Compound & System & Method & Remark & Soft-mode frequency along a [cm-1] & Soft-mode frequency along b [cm-1] & Soft-mode frequency along c [cm-1] & Soft-mode share of the ionic permittivity along a & Soft-mode share of the ionic permittivity along b & Soft-mode share of the ionic permittivity along c \\
\hline
TiO2/SnO2 superlattice (anatase structure, (001) orientation) & 1 cation planes alternating with 1, at zero stress, I-4m2 space group, undistorted anatase axes ordered a ≤ b & PBEsol & the same calculation in r2SCAN+rVV10 missed its lab check & 100 & 100 & 318 & 0.36 & 0.36 & 0.25 \\
anatase TiO2 with 1 Be for Ti and 2 interstitial H in 16 formula units & lowest arrangement found, stress-free, space group P1, the ideal anatase cell's axes a ≤ b & r²SCAN+rVV10 & this method missed its lab check & 235 & 258 & 331 & 0.18 & 0.28 & 0.19 \\
perovskite polymorph of SrSnO3 & orthorhombic Pnma film, (001) epitaxy, isotropic in-plane strain +3%, pseudocubic axes b ≥ a & PBEsol & the same calculation in r2SCAN+rVV10 missed its lab check; r2SCAN+rVV10 missed a lab check of how strain shifts anatase's soft mode & 139 & 139 & 126 & 0.17 & 0.17 & 0.45 \\
rutile TiO2 with 2 Ti replaced by Al and 1 oxygen vacancy in a supercell of 16 formula units & lowest arrangement found, (001) film at 0% biaxial strain, space group Fmm2, the ideal rutile cell's axes a ≤ b & LDA & the same calculation in r2SCAN+rVV10 missed its lab check; functionals disagree on whether it's polar; the cell is polar, so this may be a frozen ferroelectric's response; r2SCAN+rVV10 missed a lab check of how strain shifts anatase's soft mode; undoped rutile TiO2 comes out much too soft & 84 & 84 & 56 & 0.38 & 0.38 & 0.72 \\
rutile TiO2 with 1 Al_Ti and 1 H_i per 8-f.u. cell & most stable ordering in the search, (110) layer under -2% equibiaxial strain, P1 phase, a ≤ b along the ideal rutile axes & PBEsol & the same calculation in r2SCAN+rVV10 missed its lab check; the cell is polar, so this may be a frozen ferroelectric's response; r2SCAN+rVV10 missed a lab check of how strain shifts anatase's soft mode; undoped rutile TiO2 comes out much too soft & 173 & 151 & 173 & 0.13 & 0.16 & 0.12 \\
Ruddlesden-Popper-type Sr2HfO4 & (001) film under -2% biaxial strain, Pbca, axes of the ideal Ruddlesden-Popper cell with a ≤ b & PBEsol & the same calculation in r2SCAN+rVV10 missed its lab check; r2SCAN+rVV10 missed a lab check of how strain shifts anatase's soft mode & 83 & 83 & 168 & 0.15 & 0.15 & 0.16 \\
Sr-substituted anatase TiO2 with 1 Sr on the Ti sublattice and 1 vacancy on the O sublattice per 16 f.u. & zero-stress geometry in Pm, lowest-energy atomic arrangement found, directions of the perfect anatase cell, taking a ≤ b & PBEsol & the same calculation in r2SCAN+rVV10 missed its lab check; the cell is polar, so this may be a frozen ferroelectric's response & 248 & 90 & 307 & 0.25 & 0.12 & 0.44 \\
rs-MgO (16-f.u. supercell, 1 Mg replaced with Be) & film orientation: (001), biaxial strain: 0%, SG: R3m, axes: pseudocubic, a ≤ b & r²SCAN+rVV10 & this method missed its lab check; r2SCAN+rVV10 missed a lab check of how strain shifts anatase's soft mode & 414 & 414 & 414 & 0.20 & 0.20 & 0.26 \\
Ca-substituted anatase TiO2 with 1 Ca on the Ti sublattice and 1 vacancy on the O sublattice per 16 f.u. & zero-stress geometry in Pm, lowest-energy atomic arrangement found, directions of the perfect anatase cell, taking a ≤ b & LDA & the same calculation in r2SCAN+rVV10 missed its lab check; functionals give different space groups; the cell is polar, so this may be a frozen ferroelectric's response & 146 & 38 & 316 & 0.23 & 0.58 & 0.21 \\
rock-salt MgO with 2 Be for Mg in 16 formula units & one quasi-random cell, (001) film at 0% biaxial strain, space group Cm, pseudocubic axes a ≤ b & r²SCAN+rVV10 & this method missed its lab check; r2SCAN+rVV10 missed a lab check of how strain shifts anatase's soft mode & 459 & 409 & 459 & 0.13 & 0.38 & 0.12 \\
Bi-substituted anatase TiO2 with 2 Bi on the Ti sublattice and 1 vacancy on the O sublattice per 16 f.u. & lowest-energy config. found, stress = 0, SG P-1, ideal anatase axes, a ≤ b & r²SCAN+rVV10 & this method missed its lab check; the anatase cell is partly reconstructed & 254 & 226 & 291 & 0.14 & 0.18 & 0.12 \\
rutile TiO2 with 2 Ti replaced by Y and 1 oxygen vacancy in a supercell of 8 formula units & film orientation: (110), biaxial strain: -2%, space group: Cm, configuration: lowest in energy found, axes: ideal rutile cell with a ≤ b & PBEsol & the same calculation in r2SCAN+rVV10 missed its lab check; for one orientation of the dopants; the cell is polar, so this may be a frozen ferroelectric's response; its symmetry isn't settled; r2SCAN+rVV10 missed a lab check of how strain shifts anatase's soft mode; undoped rutile TiO2 comes out much too soft & 45 & 259 & -4 & 0.30 & 0.21 & 0.62 \\
rutile TiO2 with 2 Ti replaced by Sc and 1 oxygen vacancy in a supercell of 8 formula units & +2% biaxially strained (001) film, most stable arrangement identified, orthorhombic Imm2, axes as in ideal rutile, taking a ≤ b & LDA & the same calculation in r2SCAN+rVV10 missed its lab check; r2SCAN+rVV10 missed a lab check of how strain shifts anatase's soft mode; undoped rutile TiO2 comes out much too soft & 209 & 209 & 278 & 0.59 & 0.59 & 0.53 \\
TiO2:Y,F (rutile, 1 Y_Ti + 1 F_O in 8 f.u.) & minimum-energy configuration among those examined, no residual stress, sp. gr. Cm, rutile parent-cell axes (a ≤ b) & LDA & the same calculation in r2SCAN+rVV10 missed its lab check; undoped rutile TiO2 comes out much too soft & 187 & 187 & 118 & 0.50 & 0.50 & 0.20 \\
8-formula-unit perovskite BaTiO3 cell containing 2 Y in place of Ti and 1 vacant O site & lowest-energy configuration found, zero stress, space group P1, pseudocubic axes with a ≤ b ≤ c & PBEsol & the same calculation in r2SCAN+rVV10 missed its lab check & 145 & 138 & 133 & 0.08 & 0.09 & 0.10 \\
rutile TiO2 with 2 Ti replaced by Al and 1 oxygen vacancy in a supercell of 16 formula units & lowest-energy configuration found, (110) film epitaxially strained to RuO2, space group Cm, axes of the ideal rutile cell with a ≤ b & r²SCAN+rVV10 & this method missed its lab check; the rutile cell can't hold a distortion that may lower it; for one orientation of the dopants; the cell is polar, so this may be a frozen ferroelectric's response; r2SCAN+rVV10 missed a lab check of how strain shifts anatase's soft mode; undoped rutile TiO2 comes out much too soft & 101 & 101 & 103 & 0.13 & 0.13 & 0.20 \\
anatase TiO2 co-doped with 1 V on Ti and 1 N on O sites per 8 formula units & energetically most favorable arrangement found, no external stress, Cm space group, axes of the anatase parent cell with a ≤ b & PBEsol & the same calculation in r2SCAN+rVV10 missed its lab check & 246 & 162 & 285 & 0.75 & 0.12 & 0.34 \\
anatase TiO2:Nd,Ta (1 Nd and 1 Ta at Ti sites, 8-formula-unit cell) & lowest-energy configuration found, zero stress, space group P1, axes of the ideal anatase cell with a ≤ b & r²SCAN+rVV10 & this method missed its lab check; the cell is polar, so this may be a frozen ferroelectric's response & 245 & 85 & 350 & 0.24 & 0.11 & 0.14 \\
Ruddlesden-Popper-type Sr4Zr3O10 & fully relaxed, space group P21/c, axes of the ideal Ruddlesden-Popper cell with a ≤ b & r²SCAN+rVV10 & this method missed its lab check; the Ruddlesden-Popper cell can't hold tilts that may lower it & 120 & 120 & 153 & 0.18 & 0.18 & 0.20 \\
anatase TiO2:Al,P (1 Al and 1 P at Ti sites, 16-formula-unit cell) & lowest-energy configuration found, zero stress, space group P1, axes of the ideal anatase cell with a ≤ b & r²SCAN+rVV10 & this method missed its lab check; the cell is polar, so this may be a frozen ferroelectric's response & 281 & 252 & 329 & 0.09 & 0.18 & 0.11 \\
Ruddlesden-Popper-type Sr2TiO4 with barium substituting for 4 of the strontium atoms in 4 formula units & lowest arrangement found, stress-free, space group P4/nmm, the ideal Ruddlesden-Popper cell's axes a ≤ b & PBEsol & the same calculation in r2SCAN+rVV10 missed its lab check & 80 & 80 & 201 & 0.58 & 0.58 & 0.38 \\
rutile TiO2 with 2 Sc for Ti and 1 O vacancy in 12 formula units & lowest arrangement found, stress-free, space group Pm, the ideal rutile cell's axes a ≤ b & PBEsol & the same calculation in r2SCAN+rVV10 missed its lab check; the rutile cell can't hold a distortion that may lower it; the cell is polar, so this may be a frozen ferroelectric's response; undoped rutile TiO2 comes out much too soft & 192 & 192 & 89 & 0.17 & 0.17 & 0.36 \\
TiO2 (anatase, 8 f.u. cell, 1 Zr in place of Ti) & (001) film at +2% biaxial strain, space group P2, the ideal anatase cell's axes a ≤ b & r²SCAN+rVV10 & this method missed its lab check; the cell is polar, so this may be a frozen ferroelectric's response; r2SCAN+rVV10 missed a lab check of how strain shifts anatase's soft mode & 220 & 220 & 126 & 0.14 & 0.14 & 0.15 \\
Ruddlesden-Popper Sr4Ti3O10 & (001) film clamped to the lattice of SrRuO3, space group Cmce, the ideal Ruddlesden-Popper cell's axes a ≤ b & LDA & the same calculation in r2SCAN+rVV10 missed its lab check; functionals disagree on whether it's polar; its symmetry isn't settled; r2SCAN+rVV10 missed a lab check of how strain shifts anatase's soft mode & 59 & 59 & 184 & 0.36 & 0.36 & 0.30 \\